First-principles data

With r²SCAN, we obtain for cubic CrFrN2 [Fd-3m] a ΔH_f of -0.49 eV per atom.

With r²SCAN, we obtain for MnCo2 [Cmmm] a ΔH_f of -0.15 eV per atom.